Calculated properties

RPBE//r2SCAN+rVV10 run on Mo(100) slab, initially bare, with Cl surface coverage of 10.1 atoms per square nanometre, 0.79 nm² cell (remark: r2SCAN+rVV10 missed its lab check on level shifts; r2SCAN+rVV10's magnetism here may be an artefact) finished: φ = 4.98 eV, ΔΦ relative to the unmodified surface = 1.07 eV
r2SCAN+rVV10 run on coherently strained Au on Ta(110), 2 monolayers finished: E_vac − E_F = 4.90 eV, minimum first-layer–substrate Ta distance = 2.80 angstrom, Bader charge per atom in the first layer = -0.41 e, layer-resolved Hirshfeld spin moment per atom of the top layer, absolute value = 0.00 μ_B, d-band center of the top layer relative to the Fermi level = -3.67 eV
rev-vdW-DF2 run on NH on Rh(111), 1.01 nm² cell finished: work function for an areal density of 7.9 adsorbates per nm² = 2.96 eV, Bader net charge per adsorbed species (mean) at 7.9/nm² = -0.53 e, work function for an areal density of 9.9 adsorbates per nm² = 2.69 eV, Bader net charge per adsorbed species (mean) at 9.9/nm² = -0.53 e, work function for an areal density of 13.9 adsorbates per nm² = 2.01 eV, Bader net charge per adsorbed species (mean) at 13.9/nm² = -0.53 e
rev-vdW-DF2 run on CO/IrAl(110), Al/Ir-terminated surface, 1.02 nm² cell (remark: a forced packing, past saturation) finished: work function for an areal density of 12.7 adsorbates per nm² = 5.25 eV, Bader net charge per adsorbed species (mean) at 12.7/nm² = -0.26 e, work function for an areal density of 13.7 adsorbates per nm² = 5.30 eV, Bader net charge per adsorbed species (mean) at 13.7/nm² = -0.26 e, work function for an areal density of 15.6 adsorbates per nm² = 5.32 eV, Bader net charge per adsorbed species (mean) at 15.6/nm² = -0.27 e
rev-vdW-DF2 run on Cr adatom on a free-standing 1H-NbS2 monolayer with a V_S2 column vacancy (top and bottom S of the same column missing), where it lands, in a periodic sheet of 46 atoms finished: Φ (atom side) = 5.73 eV
PBEsol on rescaled r2SCAN geometries run on NiSi2 (Fm-3m), suspended (111)-oriented film, 4.97 nm in thickness,, 48 atomic layers, both faces Si-terminated and cut 0.78 Å above the next Ni layer (remark: this method missed its lab check on elements' work functions) finished: electron work function = 4.59 eV
rev-vdW-DF2 run on overlayer of CN on Si-terminated NbSi2(10-12), 1.53 nm² cell (remark: the surface itself rearranges; lies above a mixture of thinner and denser layers in rev-vdW-DF2) finished: work function for an areal density of 11.1 adsorbates per nm² = 7.28 eV, Bader net charge per adsorbed species (mean) at 11.1/nm² = -1.55 e
r2SCAN+rVV10 run on Nb adatom on suspended graphene with a 5-7 tilt grain boundary (misorientation angle 21.8°), where it lands, in a periodic sheet of 96 atoms finished: Φ (atom side) = 3.78 eV
r2SCAN+rVV10 run on pseudomorphic Mo on bare TaC(100), 2 monolayers finished: E_vac − E_F = 3.99 eV, minimum first-layer–substrate C distance = 2.10 angstrom, Bader charge per atom in the first layer = 0.21 e, layer-resolved Hirshfeld spin moment per atom of the top layer, absolute value = 0.47 μ_B, d-band center of the top layer relative to the Fermi level = -0.01 eV
r2SCAN+rVV10 run on bare TiN(100), full inhibitor layer of butylphosphonic acid (bound by BuPO3H2 → PC4H10O3* + ½ H2), 1.78 nm² cell, 5.6 molecules per nm² (remark: its electronic state is in doubt) finished: E_vac − E_F = 3.18 eV
rev-vdW-DF2//r2SCAN+rVV10 run on rearranged form of bare C54-TiSi2(001), after adsorbing 7.7 H per nm², 1.57 nm² cell (remark: a rebuilt layer, which a real surface needn't reach) finished: φ = 4.32 eV, ΔΦ relative to the unmodified surface = -0.26 eV
r2SCAN+rVV10 run on one ruthenium atom on an unsupported 1T-TiS2 monolayer with two sulfur vacancies, one on each side, at the closest possible distance, where it lands, in a periodic sheet of 46 atoms finished: Φ (atom side) = 5.49 eV
rev-vdW-DF2//r2SCAN+rVV10 run on Al(100) slab, initially bare, with H surface coverage of 0.8 atoms per square nanometre, 1.27 nm² cell (remark: r2SCAN+rVV10 missed its lab check on level shifts) finished: φ = 4.43 eV, ΔΦ relative to the unmodified surface = -0.01 eV
rev-vdW-DF2 run on an adlayer of CH3C on Al/Ni-terminated NiAl(110), 0.94 nm² cell finished: work function for an areal density of 1.1 adsorbates per nm² = 4.64 eV, Bader net charge per adsorbed species (mean) at 1.1/nm² = -1.30 e, work function for an areal density of 2.1 adsorbates per nm² = 4.46 eV, Bader net charge per adsorbed species (mean) at 2.1/nm² = -1.33 e, work function for an areal density of 3.2 adsorbates per nm² = 4.28 eV, Bader net charge per adsorbed species (mean) at 3.2/nm² = -1.19 e
rev-vdW-DF2 run on an adlayer of CN on Si/Ti-terminated Ti5Si3(0001), 1.44 nm² cell (remark: the program warned about an electronic state) finished: work function for an areal density of 0.7 adsorbates per nm² = 4.61 eV, Bader net charge per adsorbed species (mean) at 0.7/nm² = -1.97 e, work function for an areal density of 2.8 adsorbates per nm² = 4.84 eV, Bader net charge per adsorbed species (mean) at 2.8/nm² = -1.91 e, work function for an areal density of 3.5 adsorbates per nm² = 4.91 eV, Bader net charge per adsorbed species (mean) at 3.5/nm² = -1.95 e
rev-vdW-DF2 run on Zn adatom layer on the (111) face of iridium, 1.03 nm² cell finished: work function for an areal density of 1.0 adsorbates per nm² = 5.19 eV, Bader net charge per adsorbed species (mean) at 1.0/nm² = 0.41 e, work function for an areal density of 15.5 adsorbates per nm² = 4.69 eV, Bader net charge per adsorbed species (mean) at 15.5/nm² = 0.19 e, work function for an areal density of 18.4 adsorbates per nm² = 4.44 eV, Bader net charge per adsorbed species (mean) at 18.4/nm² = 0.13 e
rev-vdW-DF2//r2SCAN+rVV10 run on initially bare W(110), after adsorbing 7.1 Cl per nm², 0.85 nm² cell (remark: r2SCAN+rVV10 missed its lab check on level shifts) finished: φ = 4.55 eV, ΔΦ relative to the unmodified surface = -0.45 eV
rev-vdW-DF2 run on an adlayer of OH on Mo/N-terminated β-Mo2N(001), 1.08 nm² cell finished: work function for an areal density of 12.0 adsorbates per nm² = 5.21 eV, Bader net charge per adsorbed species (mean) at 12.0/nm² = -0.50 e, work function for an areal density of 13.0 adsorbates per nm² = 4.56 eV, Bader net charge per adsorbed species (mean) at 13.0/nm² = -0.52 e, work function for an areal density of 14.8 adsorbates per nm² = 5.17 eV, Bader net charge per adsorbed species (mean) at 14.8/nm² = -0.50 e
DFT (r2SCAN) run on Al3Ti (I4/mmm), free-standing 0.79 nm thick (101) film, D022 structure, 9 atomic layers, both faces Al-terminated and cut 0.87 Å above the next Al layer (remark: this method missed its lab check on elements' work functions) finished: electron work function = 4.05 eV
r2SCAN+rVV10 run on coherently strained Ir on Ta(110), 2 monolayers finished: E_vac − E_F = 5.51 eV, minimum first-layer–substrate Ta distance = 2.63 angstrom, Bader charge per atom in the first layer = -0.50 e, layer-resolved Hirshfeld spin moment per atom of the top layer, absolute value = 0.66 μ_B, d-band center of the top layer relative to the Fermi level = -1.88 eV
r2SCAN+rVV10 run on one Ni atom on free-standing pristine graphene, at 6% biaxial tension, where it lands, in a periodic sheet of 72 atoms finished: Φ (atom side) = 4.41 eV
rev-vdW-DF2 run on an adlayer of Cp on N-terminated ε-TaN(10-11), 1.96 nm² cell finished: work function for an areal density of 2.0 adsorbates per nm² = 3.39 eV, Bader net charge per adsorbed species (mean) at 2.0/nm² = -0.76 e, work function for an areal density of 2.6 adsorbates per nm² = 3.28 eV, Bader net charge per adsorbed species (mean) at 2.6/nm² = -0.61 e, work function for an areal density of 3.1 adsorbates per nm² = 3.16 eV, Bader net charge per adsorbed species (mean) at 3.1/nm² = -0.52 e
DFT (r2SCAN) run on CuAl2 (I4/mcm), suspended (101)-oriented film, 3 nm in thickness,, 48 atomic layers, both faces Al-terminated and cut 0.34 Å above the next Cu layer (remark: this method missed its lab check on elements' work functions) finished: electron work function = 4.63 eV
rev-vdW-DF2 run on one Na atom on a perfect, vacancy-free 1H-TaS2 ML sheet (freestanding), where it lands, in a periodic sheet of 48 atoms finished: Φ (atom side) = 4.93 eV
PBEsol on rescaled r2SCAN geometries run on Ru (P63/mmc), suspended (0001)-oriented film, 2.99 nm in thickness,, 14 atomic layers, with 7.9 O atoms/nm² adsorbed in an ordered layer on the top face (remark: this method missed its lab check on elements' work functions) finished: average work function of the top and bottom surfaces = 5.42 eV
RPBE//r2SCAN+rVV10 run on Pd(111) slab, initially bare, with H surface coverage of 22.9 atoms per square nanometre, 0.79 nm² cell (remark: its electronic state is in doubt; r2SCAN+rVV10 missed its lab check on level shifts; r2SCAN+rVV10's magnetism here may be an artefact) finished: φ = 5.18 eV, ΔΦ relative to the unmodified surface = 0.15 eV
rev-vdW-DF2 run on an adlayer of CH3CH(CH2)CH3 on Al-terminated RuAl(100), 1.07 nm² cell finished: work function for an areal density of 0.9 adsorbates per nm² = 3.54 eV, Bader net charge per adsorbed species (mean) at 0.9/nm² = -0.84 e, work function for an areal density of 1.9 adsorbates per nm² = 3.64 eV, Bader net charge per adsorbed species (mean) at 1.9/nm² = -0.83 e, work function for an areal density of 2.8 adsorbates per nm² = 3.69 eV, Bader net charge per adsorbed species (mean) at 2.8/nm² = -0.82 e
PBEsol on rescaled r2SCAN geometries run on Nb (Im-3m), free-standing 1.41 nm thick (110) film, 6 atomic layers (remark: this method missed its lab check on elements' work functions) finished: electron work function = 4.62 eV
RPBE on rescaled r2SCAN geometries run on Ag (Fm-3m), suspended (111)-oriented film, 4.03 nm in thickness,, 17 atomic layers (remark: this method missed its lab check on elements' work functions) finished: electron work function = 4.17 eV
r2SCAN+rVV10 run on coherently strained Os on Ag(100), 3 monolayers finished: E_vac − E_F = 5.17 eV, minimum first-layer–substrate Ag distance = 2.87 angstrom, Bader charge per atom in the first layer = -0.06 e, layer-resolved Hirshfeld spin moment per atom of the top layer, absolute value = 0.87 μ_B, d-band center of the top layer relative to the Fermi level = -1.30 eV
rev-vdW-DF2 run on Si adatom layer on the (111) face of copper, 0.9 nm² cell (remark: lies above a mixture of thinner and denser layers in rev-vdW-DF2) finished: work function for an areal density of 11.1 adsorbates per nm² = 4.74 eV, Bader net charge per adsorbed species (mean) at 11.1/nm² = 0.08 e
r2SCAN+rVV10 run on single Zn atom on unsupported graphene with a six-carbon hole (one ring) functionalized with F, one per rim atom on all 6 rim atoms, where it lands, in a periodic sheet of 72 atoms finished: Φ (atom side) = 4.41 eV